Computed values

At the rev-vdW-DF2 level, the (1 0 0) facet of WRhPtNi (space group I-4m2, #119) (d<sub>slab</sub> = 3.8 Å) shows a calculated band gap of 0.0 eV.
According to r²SCAN, LiRuO<sub>3</sub> (space group C2/m, #12) has a calculated band gap of 0.0 eV.
According to vdW-DF-C09, a two-dimensional crystal of AgNCO (space group P2<sub>1</sub>/m, #11) (2 layers thick) has a calculated band gap of 3.1 eV.
According to r²SCAN, HfTa<sub>4</sub>C<sub>4</sub> (space group I4/m, #87) has a calculated band gap of 0.0 eV.
According to HSE, the (0 1 0) facet of VPd<sub>6</sub>Cu<sub>5</sub> (space group Cmmm, #65) (d<sub>slab</sub> = 11.7 Å) has a calculated band gap of 0.0 eV.
At the HISS level, LuPb<sub>2</sub> (space group I4/mmm, #139) shows a calculated band gap of 0.0 eV.
According to HSE, Ti4GaC2Se (space group P-6m2) has a calculated band gap of 0.0 eV.
At the HSE level, the (0 0 1) facet of MgV<sub>2</sub>O<sub>6</sub> (space group C2/c, #15) (d<sub>slab</sub> = 10.8 Å) shows a calculated band gap of 4.5 eV.
According to r²SCAN, the (110) surface of Mg3HfNi4 (space group P4/mmm) (4.3 Å film) has a calculated band gap of 0.0 eV.
At the sX-LDA level, the RbSrCl₂Br (100) surface (space group P4/mbm) (film 11.4 angstroms in thickness) shows a calculated band gap of 5.1 eV.
At the HSE level, the (0 1 0) facet of BaRu<sub>2</sub>Ge<sub>2</sub> (space group Fddd, #70) (d<sub>slab</sub> = 7.9 Å) shows a calculated band gap of 0.0 eV.
According to GW (G₀W₀@r2SCAN), Sr3SeTeS (space group C2/m) has a calculated band gap of 3.3 eV.
At the HSE level, the (0 1 0) facet of Sc<sub>3</sub>As<sub>2</sub> (space group Pnma, #62) (d<sub>slab</sub> = 3.9 Å) shows a calculated band gap of 0.0 eV.
According to HSE, the (1 0 1) facet of ordered LaGa<sub>0.8</sub>Al<sub>0.2</sub> (space group P4/mmm, #123) (d<sub>slab</sub> = 14.6 Å) has a calculated band gap of 0.0 eV.
At the HISS level, the (1 0 1) facet of Ca<sub>5</sub>Pd<sub>4</sub>Ag (space group P4/mmm, #123) (d<sub>slab</sub> = 3.4 Å) shows a calculated band gap of 0.0 eV.
According to HSE, SrCa<sub>2</sub>Au (space group P4mm, #99) has a calculated band gap of 0.0 eV.